| compound | space group | case | theory | remark | result |
|---|---|---|---|---|---|
| orthorhombic ZnCu<sub>2</sub>SiS<sub>4</sub> | - | XPS Si 2p3/2 signal | hybrid DFT (HSE06) | - | binding energy with respect to the top of the valence band 100.75 eV |
| tetragonal Cr<sub>2</sub>AgYO<sub>8</sub> | I-4 | mobile holes (h⁺) | r2SCAN + SOC | The undoped crystal's own electrons and holes change the coefficient by 10 μV/K or more up to 10¹⁸ per cm³ at 900 K, and the second set's often at heavier doping and lower temperature too. Those values hang on the gap, and on giving electrons and holes the same relaxation time. r2SCAN usually makes a gap too narrow. HSE06 gives these bands a gap of 2.37 eV; The holes are so heavy that they may hop rather than move in bands, which the calculation assumes | 900 K Seebeck coefficient when doped to 1e+18 carriers per cubic centimeter 364 μV K⁻¹; 900 K Seebeck coefficient when doped to 1e+19 carriers per cubic centimeter 644 μV K⁻¹; 900 K Seebeck coefficient when doped to 1e+20 carriers per cubic centimeter 452 μV K⁻¹; 900 K Seebeck coefficient when doped to 1e+21 carriers per cubic centimeter 254 μV K⁻¹ |
| orthorhombic Cu<sub>2</sub>GeS<sub>3</sub> | Imm2 | - | HSE06 + SOC | - | S (undoped, 600 K) -201 μV K⁻¹; S (undoped, 900 K) -157 μV K⁻¹ |
| gamma-Ni<sub>3</sub>Mo | - | - | DFT (r2SCAN) | - | a-axis thermal pressure coefficient at 300 K 6.3 MPa/K; b-axis thermal pressure coefficient at 300 K 7.2 MPa/K; temperature derivative of thermal pressure in the c direction at 300 K 6.2 MPa/K |
| monoclinic HfMn<sub>2</sub>Te<sub>4</sub> | C2/m | temperature: 600 K | r2SCAN+rVV10 | - | phonon frequency below which 50% of the heat is carried 36 cm-1; phonon frequency below which 90% of the heat is carried 103 cm-1 |
| Sr2LaTaN4 | Pmn21 | at 600 K | DFT (r2SCAN) | - | phonon frequency below which 50% of the heat is carried 50 cm-1; phonon frequency below which 90% of the heat is carried 130 cm-1 |
| SrCaMgSbP | Cmc21 | electrons | r2SCAN + SOC | - | 300 K Seebeck coefficient when doped to 1e+18 carriers per cubic centimeter -404 μV K⁻¹; 300 K Seebeck coefficient when doped to 1e+19 carriers per cubic centimeter -214 μV K⁻¹; 300 K Seebeck coefficient when doped to 1e+20 carriers per cubic centimeter -70 μV K⁻¹; 300 K Seebeck coefficient when doped to 1e+21 carriers per cubic centimeter -28 μV K⁻¹ |
| double perovskite IrCoLa<sub>2</sub>O<sub>6</sub> | - | - | r2SCAN+U | - | energy above the convex hull 0.0 meV/atom; calculated density 8.25 g/cm3; ΔE<sub>f</sub> with SOC -2.512 eV per atom |
| monoclinic Y<sub>2</sub>GeTe<sub>4</sub> | C2/m | - | r2SCAN+rVV10 | - | one-dimensional r.m.s. amplitude of vibration of yttrium atoms at 298 K 0.113 Å; one-dimensional r.m.s. amplitude of vibration of germanium atoms at 298 K 0.155 Å; one-dimensional r.m.s. amplitude of vibration of tellurium atoms at 298 K 0.108 Å |
| orthorhombic MgSrBaSb<sub>2</sub> | Cmc2<sub>1</sub> | - | r2SCAN+rVV10 and r2SCAN | - | elastic constant C<sub>44</sub> 16.7 GPa; elastic constant C<sub>55</sub> 28.1 GPa; elastic constant C<sub>66</sub> 34.2 GPa |
| La3FeO6 | Cmc21 | at 300 K | r2SCAN+U | - | phonon frequency below which 50% of the heat is carried 45 cm-1; phonon frequency below which 90% of the heat is carried 137 cm-1 |
| hexagonal Al<sub>2</sub>CaO<sub>4</sub> | P6<sub>3</sub> | free carriers (electrons) | HSE06 + SOC | - | maximum power factor divided by relaxation time at 300 K 2.8 ×10¹⁰ W/(m K² s); maximum power factor divided by relaxation time at 600 K 7.6 ×10¹⁰ W/(m K² s); maximum power factor divided by relaxation time at 900 K 14 ×10¹⁰ W/(m K² s) |